hexagonal lithium fluoride (LiF) (space group P6₃/mmc) | r2SCAN (remark: the crystal is unstable) | oxidation potential vs. Li metal: 6.29 V
wurtzite lithium chloride | r2SCAN | oxidation potential vs. Li metal: 4.14 V | cathodic limit vs. Li: 0.00 V | Li capacity of the first oxidation step: 632 mAh/g | specific capacity for the first step of reduction by lithium: 0 mAh/g